Formula  Case  Method  Remark  Indium-115 quadrupole coupling constant eQV_zz/h [MHz]  Nuclear quadrupole coupling asymmetry η  Spin-up minus spin-down electron count in the atom's Voronoi cell [electrons]  PAW-sphere s spin population of the atom [electrons]  PAW-sphere p spin population of the atom [electrons]  Nd↑ − Nd↓ in the atom's PAW sphere [electrons]
c-In2O3  defect pair of a Hf substitutional on In and a Zn substitutional on In, charge +1, spin 1/2, on the In site with 6 O at a mean 2.19 Å and the In site with 6 O at a mean 2.19 Å, about C1 symmetry, nucleus: In with 6 O at 2.12 to 2.34 Å, 4.77 Å from the atom with the most spin  HSE06  a lower, rearranged state exists  -119  0.60  -0.002  -0.005  -0.002  0.005